Simulation summary

YZr2N3 (space group P-3m1) by HSE06 hybrid DFT → lowest q = 0 optical phonon frequency ν_opt (minus sign if imaginary) 144.4 cm^-1
NO2 (space group Im-3), at 1 GPa by HSE06+D3 → lowest q = 0 optical phonon frequency ν_opt (minus sign if imaginary) 65.67 cm^-1
Na4AgCl5 (space group R-3m) by DFT (PBEsol) → lowest q = 0 optical phonon frequency ν_opt (minus sign if imaginary) 46.12 cm^-1, one-third of the trace of the high-frequency dielectric tensor 2.946, long-wavelength refractive index n∞ averaged over polarisation directions 1.716, ne − no -0.050
VCo3Ga2 (space group P4/mmm) by r2SCAN meta-GGA → lowest q = 0 optical phonon frequency ν_opt (minus sign if imaginary) 114.2 cm^-1
Ga4Al2N4SbP (space group Cm), -1.5% biaxial strain parallel to (100) by DFT (PBEsol) → lowest q = 0 optical phonon frequency ν_opt (minus sign if imaginary) 84.87 cm^-1
cubic perovskite BaMoO3, biaxially strained by +3.6% in the (001) plane, cell otherwise fixed by PBEsol+U → lowest q = 0 optical phonon frequency ν_opt (minus sign if imaginary) 109.9 cm^-1
yttrium niobate (space group P2/c), +1.2% [100] uniaxial strain by r2SCAN meta-GGA → lowest q = 0 optical phonon frequency ν_opt (minus sign if imaginary) 141.1 cm^-1
ordered GaP0.5Sb0.5 (space group Cm) by PET-OMAD-S (machine-learned potential) → lowest q = 0 optical phonon frequency ν_opt (minus sign if imaginary) 45.94 cm^-1